Simulation summary

crystal  space group  case  method  remark  result
Ba2InO3F  P4/nmm  V_O, Wyck. 4f, x/a = 0.75, y/b = 0.25, z/c = 0.26  r²SCAN with HSE06 band edges  further charges may be stable  emission width at 300 K (hole capture at charge +1) 0.60 eV
4H-carborundum  -  nearest-neighbor H_i–S_C pair  hybrid DFT (HSE06)  -  net spin moment (charge +1) 0 μB
CuGaTeSe  Cc  H_i, defect formation energy minimized over growth conditions  r²SCAN+rVV10 with HSE06 band edges  further charges may be stable  formation energy with Fermi level in mid gap 2.01 eV
zircon-type scandium orthoarsenate(101) surface  I41/amd  Sc termination above 2 O, from the bulk band edges  hybrid DFT (HSE06)  -  ionization potential 7.8 eV
Ca4IrO6  R-3c  (01-12) surface, ending in half a plane of Ca over O  DFT (r2SCAN)  -  surface energy 1.4 J/m²
LaZnPO  P4/nmm  V_O  hybrid DFT (HSE06)  further charges may be stable  transition level above valence band (+2/+1) 0.89 eV; transition level below conduction band (+2/+1) 0.55 eV
NiSb2F8  C2/c  (11-1) surface, ending in half a plane of F over Sb  r²SCAN+U  -  calculated gap at face 4.52 eV
SrY2RhO6  P21/c  (001) surface, ending in YO over YO and, on the other side, ending in O over O and SrRh  DFT (r2SCAN)  -  mean surface energy 1.17 J/m²; mean tensile surface stress averaged over directions 0.0 N/m